Simulation summary

* barium carbonate (BaCO3) (space group R3m), (11-20) surface plane, 10.8 Å slab: PET-MAD-S 1.6 (machine-learned potential) surface energy 0.55 J/m²